Calculations on SnGe2SiO8 [No. 47] with GGA-PBE yield a CBM effective mass of 0.22 mₑ.